First-principles data

With PBEsol, we obtain for the band of the antisymmetric Si-N stretch of NH bonded to two Si (one mode per cell) at the reacting site after the step N-H* + SiMe3Cl → N-SiMe2Cl* + CH4 on β-Si3N4(0001) with 6.0 NH2 and 6.0 NH per nm² (1.5 nm² cell) (remark: the product may have lower forms) a mean length of the stretching bonds of 1.715 Å.

With rev-vdW-DF2, we obtain for the band of the free N-H stretch of weakly hydrogen-bonded NH2 bonded to Hf and Si (one mode per cell) at the reacting site after the step N-H* + Hf(NEtMe)4 → N-Hf(NEtMe)3* + HNEtMe on α-cristobalite SiO2(101) with a surface NH2 density of 4.9 nm⁻² (in-plane cell area of 1.6 nm²) (remark: one of several forms of this termination; the product may have lower forms) a mean length of the stretching bonds of 1.030 Å.

Calculations on the band of the Si-P stretch of PH2 bonded to Si (mixed with the motion of the slab's own bonds; one mode per cell) at the reacting site after the step PH3(g) → PH2* + H* (at two bonded surface atoms (bare Si and bare Si)) on otherwise hydrogen-terminated Si(110) surface (in-plane cell area of 1.3 nm²) with PBEsol (remark: the product may have lower forms) yield a mean length of the stretching bonds of 2.270 Å.